Computed values

the aqueous equilibrium [MoO4]²⁻ + C2H2O4 ⇌ [MoO3(C2O4)]²⁻ + H2O (ligand, in any protonation state: oxalate) was studied in LC-ωPBE-D3(BJ)/SMD//B3LYP-D4 with no outer waters (remark: not checked against measurements, and ωB97M-V/SMD's mean absolute error on binding constants is 8.1 log units), where its logarithm of the equilibrium constant (log_10 K) at 25 °C equals 13.8. Within LC-ωPBE-D3(BJ)/SMD//B3LYP-D4 with no outer waters, the reaction [Ti(OH)4(H2O)2] + NH2OH ⇌ [Ti(NH2O)(OH)3(H2O)] + 2 H2O in aqueous solution (ligand, in any protonation state: hydroxylamine) (remark: not checked against measurements, and ωB97M-V/SMD's mean absolute error on binding constants is 8.1 log units) is found to have a logarithm of the equilibrium constant (log_10 K) at 25 °C of 9.1. Within DLPNO-CCSD(T)/CBS//B3LYP-D4 plus ωB97M-V/SMD solvation with no outer waters, the formation of [Hf(C2O4)(OH)2(H2O)3] and H2O from [Hf(OH)4(H2O)2] and C2H2O4 in aqueous solution (ligand, in any protonation state: oxalate) (remark: not checked against measurements, and ωB97M-V/SMD's mean absolute error on binding constants is 8.1 log units) is found to have a logarithm of the equilibrium constant (log_10 K) at 25 °C of 15.2. Within LC-ωPBE-D3(BJ)/SMD//B3LYP-D4 with no outer waters, the aqueous equilibrium [Hf(OH)2(H2O)6]²⁺ + H2O2 ⇌ [Hf(HO2)(OH)(H2O)5]²⁺ + 2 H2O (ligand, in any protonation state: peroxide) (remark: not checked against measurements, and ωB97M-V/SMD's mean absolute error on binding constants is 8.1 log units) is found to have a logarithm of the equilibrium constant (log_10 K) at 25 °C of 4.4.